Calculated properties

Within DFT-r2SCAN, the (0 0 1) surface of SnZrTe (P4/nmm, tetragonal) (terminated by Te over Zr) is found to have a tensile surface stress averaged over directions of 2.6 N/m.
The (0 1 1) surface of orthorhombic PdSi (terminated by Si over Pd) was studied in DFT-r2SCAN, where its tensile surface stress averaged over directions equals -0.2 N/m.
Within DFT-r2SCAN, the (1 0 3) surface of Cr₂SrAs₂ (I4/mmm, tetragonal) (terminated by Cr over As) is found to have a tensile surface stress averaged over directions of 0.9 N/m.
Within DFT-r2SCAN, the (1 0 3) surface of Fe₂LaSi₂ (I4/mmm, tetragonal) (terminated by Fe over Si) is found to have a tensile surface stress averaged over directions of -0.4 N/m.
Within DFT-r2SCAN, the (0 1 0) surface of Zn₂Ir₂B (Cmcm, orthorhombic) (terminated by 2 Zn over Zn) is found to have a tensile surface stress averaged over directions of 1.3 N/m.
The (0 1 0) surface of M'-TaYO₄ (terminated by 2 O over Y) was studied in DFT-r2SCAN, where its tensile surface stress averaged over directions equals 1.4 N/m.
Within DFT-r2SCAN, the (0 1 0) surface of In₃Au₃Sr (Pmmn, orthorhombic) (terminated by a half-occupied layer of SrAuIn over In) is found to have a tensile surface stress averaged over directions of 0.7 N/m.
Within DFT-r2SCAN, the (0 0 1) surface of Al₂GaCo (Cmcm, orthorhombic) (terminated by Al over CoGa) is found to have a tensile surface stress averaged over directions of 2.5 N/m.
Within DFT-r2SCAN, the (1 1 1̄) surface of M-NbYO₄ (terminated by O over Y) is found to have a tensile surface stress averaged over directions of 1.0 N/m.
The (102) surface of chalcopyrite AgInSe2 (I-42d) (ending in AgInSe2 over AgInSe2) was studied in r2SCAN+rVV10, where its tensile surface stress averaged over directions equals 0.4 N/m.
Within DFT-r2SCAN, the (10-10) surface of YNi2Al3 (P6/mmm) (ending in half a plane of Al over Ni) is found to have a tensile surface stress averaged over directions of 1.2 N/m.
The (1 1 1) surface of Al₂Ru₃B₂ (Cmmm, orthorhombic) (terminated by B over Ru) was studied in DFT-r2SCAN, where its tensile surface stress averaged over directions equals 4.6 N/m.
The (0 0 1) surface of NbO₂ (C2/m, monoclinic) (terminated by NbO₃ over Nb) was studied in DFT-r2SCAN, where its tensile surface stress averaged over directions equals 5.0 N/m.
The (1 0 1) surface of Co₂TbB₂ (I4/mmm, tetragonal) (terminated by B over Co) was studied in DFT-r2SCAN, where its tensile surface stress averaged over directions equals 1.1 N/m.
Within DFT-r2SCAN, the (001) surface of ScNiCuSi2 (I-4m2) (ending in half a plane of Sc over Si) is found to have a tensile surface stress averaged over directions of 0.3 N/m.
The (101) surface of FeGa4Al (I4/mcm) (ending in half a plane of Ga2Al over Ga, Fe, Ga, Ga2Al and Ga) was studied in DFT-r2SCAN, where its tensile surface stress averaged over directions equals 0.6 N/m.